Within PBE0-D3(BJ), gaseous ZrCl (remark: spin-orbit coupling is treated only roughly; a ground state's spin is unsure) is found to have an energy of the broken-symmetry doublet relative to the quartet of 20.9 kJ/mol.

Within ωB97M-V//PBE0-D3(BJ), gaseous TaF2 (remark: a ground state's spin is unsure) is found to have an energy of the broken-symmetry doublet relative to the quartet of 0.3 kJ/mol.

Within ωB97M-V//PBE0-D3(BJ), gaseous MoBr3 is found to have an energy of the broken-symmetry doublet relative to the quartet of 63.8 kJ/mol.

gaseous TiCl was studied in ωB97M-V//PBE0-D3(BJ), where its energy of the broken-symmetry doublet relative to the quartet equals 30.3 kJ/mol.

Within ωB97M(2)//PBE0-D3(BJ), gaseous MoOF is found to have an energy of the broken-symmetry doublet relative to the quartet of 53.5 kJ/mol.

gaseous Mo(thd)3 (thd: 2,2,6,6-tetramethyl-3,5-heptanedionato) was studied in r2SCAN-D4//PBE0-D3(BJ), where its energy of the broken-symmetry doublet relative to the quartet equals 64.5 kJ/mol.

gaseous CoO was studied in ωB97M(2)//PBE0-D3(BJ), where its energy of the broken-symmetry doublet relative to the quartet equals 96.7 kJ/mol.

gaseous MoI3 was studied in ωB97M-V//PBE0-D3(BJ), where its energy of the broken-symmetry doublet relative to the quartet equals 65.8 kJ/mol.